DFT results

crystal, system, method, remark, result
interstitial H near the interface of pseudomorphic Al0.25Ga0.75N on GaN(0001), "2.5 Å into the Al0.25Ga0.75N from interface 1, the Ga face, (0001), of GaN against Al0.25Ga0.75N, bonded to 1 Ga + 1 N at charge +1, bonded to 1 Al + 2 Ga at charge -1, Fermi level at the VBM of GaN, against H2 molecules", HISS, one site in one model; its depth differs with its charge; not checked against measurements, formation energy for a defect charge of +1 -1.08 eV
CH3O adsorbed on the Si-terminated (10-11) surface of hexagonal MoSi2, -, optB88-vdW//rev-vdW-DF2, the same calculation in rev-vdW-DF2 missed its lab check, "formation energy relative to CH4(g), H2O(g) and H2(g) -0.30 eV"
dmpd adsorbed on Ru(10-11), "dmpd: 2,4-dimethylpentadienyl", optB88-vdW//rev-vdW-DF2, the same calculation in rev-vdW-DF2 missed its lab check, ΔE_form (ref. CH4(g) and H2(g)) 3.89 eV
Cl_O defect in a-In-Ga-Zn-O with a cation ratio of In:Ga:Zn = 5:1:6, "parent site O, CN = 3: Ga 1.82 Å, In 2.13 Å, In 2.19 Å, Fermi level: CBM, references: ½Cl2, ½O2", HSE06 (relaxed in HSE06), a learned potential made the glass; not checked against measurements; one site in one model, energy of formation for charge state +1 1.43 eV; energy of formation for charge state -1 4.37 eV
"Mo2N(001) slab (β phase, Mo/N termination) with Mo(NH2)(HI)I adsorbed", -, rev-vdW-DF2, "this method missed its lab check; some starts fell apart, so it may be short-lived", formation energy w.r.t. Mo(s) + HI(g) + NH3(g) + H2(g) -3.02 eV
CCHCCHC* on Rh(111), -, r²SCAN+rVV10//rev-vdW-DF2, the same calculation in rev-vdW-DF2 missed its lab check; the slab's lower magnetic state isn't used, ΔE_form (ref. CH4(g) and H2(g)) 6.33 eV
substitutional chlorine impurity (Cl_O) in amorphous InGaZnO4 prepared by melt quenching at 3 K/ps, "fourfold O site in the pristine host with Zn at 1.98 Å and In at 2.15, 2.17 and 2.19 Å, E_F = E_C, ½Cl2 and ½O2 as references", HISS, a learned potential made the glass; not checked against measurements; one site in one model; includes a lasting rearrangement of the glass, energy of formation for charge state -1 3.86 eV
CH3O adsorbed on Si/Ti-terminated C54-TiSi2(131) (axes a < b < c), -, rev-vdW-DF2, this method missed its lab check, "formation energy relative to CH4(g), H2O(g) and H2(g) -0.66 eV"